crystal  symmetry  case  theory  remark  energy difference ΔE relative to the ferromagnetically initialised solution [meV per Cr atom]
KNaCr2Se4  C2/m, no. 12  collinear AFM, moments changing sign from one (100) plane to the next  optB86b-vdW+U  doubtful: it includes the strain energy of another functional's geometry  0.45
LaCrO3  Pnma  spins alternating (001) planes  PBE+U  doubtful: it includes the strain energy of another functional's geometry  -22.92
CaCrCl5  C2/c, no. 15  collinear AFM, moments changing sign from one (001) plane to the next  GGA-PBE  doubtful: it includes the strain energy of another functional's geometry  8.57
LiCr2InF8  I422  no spin  PBE0  doubtful: it includes the strain energy of another functional's geometry  2888
RbYCr2O6  P4/mmm, no. 123  spin-restricted  DFT-LDA  doubtful: it includes the strain energy of another functional's geometry  32.27
Cr2OSe  P-4m2, no. 115  spin-restricted  SCAN  doubtful: it includes the strain energy of another functional's geometry  1322
chromium(III) tantalate (CrTaO4)  Pmn2_1, no. 31  spin-restricted  GGA-PBEsol  -  798.2
CuAl2-type chromium diantimonide  -  spin-restricted  DFT-LDA  doubtful: it includes the strain energy of another functional's geometry  199.8
MgCr4O8  F-43m, no. 216  spin-restricted  GGA-PBE  -  493.1
Hf2NbCr2C5  R3m, no. 160  collinear AFM, moments changing sign from one (10-10) plane to the next  r²SCAN  doubtful: it includes the strain energy of another functional's geometry  94.66
chromic fluoride (CrF3)  R-3c, no. 167  spin-restricted  GGA-PBEsol  -  1492
spinel zinc chromite  -  spin-restricted  PBE+U  doubtful: it includes the strain energy of another functional's geometry  3572